First-principles data

Calculations on CsAgCd2I6 in P21, no. 4 with r²SCAN+rVV10 yield a bulk modulus of 11 GPa. Calculations on KAl(BO3)F in P321, no. 150 with r2SCAN meta-GGA yield a bulk modulus of 38 GPa. With r²SCAN+rVV10, we obtain for CsPtHg3 in Pm-3m, no. 221 a bulk modulus of 51 GPa. With r2SCAN meta-GGA, we obtain for Y2NiPt in Amm2, no. 38 a bulk modulus of 95 GPa.